Computed values

| formula | space group | case | method | remark | result |
|---|---|---|---|---|---|
| clean (101) face of TiO2 in the anatase structure | - | Cl atom (bonded to Hf) of intact adsorbed HfCl4, at a coverage of 0.86/nm² | r²SCAN ΔSCF on r²SCAN+rVV10 geometries | its lab check passed, but had no case like this | Cl 2p3/2 binding energy (referenced to the vacuum level of the adsorbate-free surface, calibrated to one measured line) 203.44 eV |
| bare hexagonal La2O3(0001) | - | etch step *OH + *OH → *O + H2O(g) (H2O forming from OH and a neighbouring OH; once the site has reacted with 2 HBr), 1.20 nm² cell | transition-state theory on rev-vdW-DF2//r²SCAN+rVV10 | not checked against measurements; the initial surface may have a lower form; the products lie above the transition state | lg(k/s⁻¹) for surmounting the energy barrier at 25 °C -5.0; lg(k/s⁻¹) for surmounting the energy barrier at 250 °C 2.5; lg(k/s⁻¹) for surmounting the energy barrier at 600 °C 6.4 |
| TiSi2 | Cmcm | Cd_Ti, element-rich limits at μi = μi(pure element) or where a vacancy formation energy reaches zero, other compounds neglected | PBEsol on r²SCAN geometries | not checked against measurements | heat of solution of bulk cadmium at the Ti-rich limit 5.23 eV; heat of solution of bulk cadmium at the Si-rich limit 3.22 eV |
| Si2H6* → 2 SiH3* over Co–Si-terminated CoSi(100) bearing 4.3 PF3 per nm² | - | in-plane cell area 1.17 nm² | harmonic transition-state theory on r²SCAN+rVV10//rev-vdW-DF2 | the same calculation in rev-vdW-DF2 missed its lab check on clean surfaces' barriers; the barrier may be too high, as the path starts above the reactants' lowest state; a lower path, on which other bonds change too, may exist; the slab's lower magnetic state isn't used | base-10 logarithm of the forward reaction rate constant in s⁻¹ at 200 °C -6.2; base-10 logarithm of the forward reaction rate constant in s⁻¹ at 300 °C -3.2; base-10 logarithm of the forward reaction rate constant in s⁻¹ at 400 °C -1.1; log10 of the reverse rate coefficient in s⁻¹ per surface site at 300 °C, for unit coverages of the reacting species -11.8; common logarithm of the reaction probability per surface collision from the gas phase at 300 °C, layer blocking not included -8.9 |
| dissociation of Si(CH3)2(OC(CH3)(CHC(CH3)(O)))* into Si(CH3)(OC(CH3)(CHC(CH3)(O)))* and CH3* on Pt(111) | - | - | r²SCAN+rVV10//rev-vdW-DF2 | not checked against measurements | reaction energy with each species adsorbed separately -0.67 eV |
| wurtzite AlN | - | Al_N, net spin moment: 2 μB for charge +2, 3 μB for charge +1 | DD-r²SCAN | such barriers missed their lab check, and real ones can be far lower | Marcus-theory energy barrier to electron capture, initial charge +2 0.94 eV; Marcus barrier height for hole trapping at the defect with charge +1 0.75 eV |
| Mg on Hf's site near the interface of monoclinic HfO2(001) on amorphous SiO2 | - | distance from interface 2 into m-HfO2: 1.2 Å, site bonded to 7 oxygen atoms | HSE06 | one site in one model | total spin magnetization in charge state -2 0.00 μB; nearest-neighbour distance of the Mg atom (Mg–O), q = -2 1.958 angstrom; IAO partial charge on Mg (charge state -2) 1.66 e |
| Pt on Si's site near the interface of pseudomorphic Si0.75Ge0.25 on Si(001) | - | d = 1.9 Å into Si from interface 1, 4 bonded Si neighbours | HSE06 | one site in one model; one charge is only metastable | trap energy ET − Ev in Si0.75Ge0.25 band-edge reference, vertical transition -2 → -1 0.82 eV; relaxation energy after the vertical transition from charge -2 to -1 0.16 eV; total mass-weighted displacement, -1/-2 2.6 amu^½ Å |
| Cl interstitial in amorphous In-Zn-O (In:Zn = 1:1) | - | average over sites | HSE06 (relaxed in HSE06) + transition-state theory with r²SCAN prefactors | a learned potential made the glass; not checked against measurements; a lower hop is often missed; one hop doesn't show how mobile it is | log10 k_hop for Cl relocating by its lowest-barrier hop, k in s⁻¹, q = -1, 100 °C -4.2; log10 k_hop for Cl relocating by its lowest-barrier hop, k in s⁻¹, q = -1, 250 °C 0.6; log10 k_hop for Cl relocating by its lowest-barrier hop, k in s⁻¹, q = -1, 400 °C 3.3 |
| amorphous SiO2 with 4.1×10¹⁴ OH/cm² | - | reaction O-H* + O-Cu(hfac)* → (O)2Cu* + Hhfac (later ligand exchange; following O-H* + Cu(hfac)2 → O-Cu(hfac)* + Hhfac; the grafted Cu is bonded to one O and one OH of the surface), A = 1.45 nm² per surface cell | ωB97M-V//r²SCAN+rVV10 | not checked against measurements; may be largely strain; one patch of a glass that a learned potential made | net reaction energy to the desorbed, separated products 1.84 eV; E_rxn, adsorbed final state, no desorption 0.92 eV; energy needed to release the adsorbed product into the gas phase 0.93 eV |
| amorphous In-Ga-Zn oxide (In:Ga:Zn = 3:2:1) | - | Ga atom (with a share of the trapped electrons; neighbours O at 1.88, 1.92, 1.93 and 2.19 Å; nearest metal In at 2.85 Å; 1.76 Å from the defect) at an O vacancy holding one H (charge -1; as H on metal; the missing O was bonded to 1 In, 1 Ga and 1 Zn; nearest metals In at 1.7 Å, Ga at 1.8 Å, Ga at 2.7 Å, Ga at 3.1 Å and In at 3.7 Å) | LAK on r²SCAN geometries | such values missed their lab check; a learned potential made the glass; metals trap two of the electrons, and in HSE06 such forms are almost never as stable as charge +1; includes a lasting rearrangement of the glass | ⁷¹Ga NMR quadrupolar coupling parameter C_Q 5.8 MHz; quadrupolar asymmetry 0.75 |
| monoclinic HfO2 | P21/c | C on O's site next to Sc on Hf's site, charge +2, spin 1/2, on the O site with 3 Hf at a mean 2.08 Å, about C1 symmetry, nucleus: O with 1 C at 1.42 Å and 3 Hf at 2.20 to 2.56 Å, 1.42 Å from the atom with the most spin | DD-PBE0 on HSE06 geometries | - | a_iso(¹⁷O) -8.39 MHz; anisotropic part b of the ¹⁷O hyperfine interaction (A∥ = a_iso + 2b) -13.7 MHz; e²qQ/h for ¹⁷O -7.77 MHz; ∫(ρ↑ − ρ↓) dV over the atom's Voronoi cell 0.085 electrons |
| HfZrO4 | Pc | (V_O + Si_Hf) complex, O site, 2 Hf + 1 Zr neighbours at a mean 2.11 Å, net moment 0 μB at charge +2 and 1 μB at charge +1 | r2SCAN | one charge is never the lowest (negative U); this method missed its lab check | (+/2+) level relative to the valence band maximum 3.38 eV; (+/2+) level's depth below the conduction band minimum 1.09 eV |
| non-crystalline In-Ga oxide of metal composition In:Ga = 1:1 | - | O atom (neighbours Ga at 1.82 Å (which has 4 O), Ga at 1.87 Å (4 O), In at 2.14 Å (5 O); 2.8 Å from the defect) at an O vacancy (charge +1; the missing O was bonded to 1 In and 2 Ga; nearest metals Ga at 1.6 Å, In at 2.1 Å, Ga at 2.8 Å, In at 3.4 Å and Ga at 3.5 Å) | LAK on r²SCAN geometries | a learned potential made the glass | s-like net spin within the atom's PAW radius 0.005 electrons; p spin population ρp inside the atom's PAW sphere 0.036 electrons |
| rhombohedral LaAlO3 | - | (H_i + Si_Al) complex, charge 0, C1 symmetry, atom: the defect's Si, with 6 O as neighbours | r2SCAN | may depend on the cell's size and k-points | Einstein wavenumber ν̃_E in the stiffest direction with the remaining atoms held fixed 567 cm⁻¹; single-atom vibrational frequency along the axis of intermediate stiffness with all other atoms frozen 463 cm⁻¹; Einstein wavenumber along the softest principal axis (all other atoms fixed) 456 cm⁻¹ |
| CdTe (F-43m) at a substitutional P doping level of 4.5×10²⁰ cm⁻³ (Te-site dopant fraction x = 3.12%) | - | periodically arranged neutral impurities, cell dimensions from r2SCAN+rVV10 for the undoped crystal, no spin-orbit interaction | LAK on r²SCAN geometries | the same calculation in HSE06 missed its lab check | calculated change in the gap between the host-like VBM and CBM on doping -0.029 eV |